Calculated properties

[HSE06] a Si vacancy with added 4 H near the interface of HfO2 on Si(001), 3.1 Å into the Si from interface 1, the upper (001) face of Si against HfO2 (remark: one site in one model; its depth differs with its charge; this method missed its lab check): isotropic Si-29 hyperfine coupling constant of the atom with the largest spin density, charge state +1 = -271.6 MHz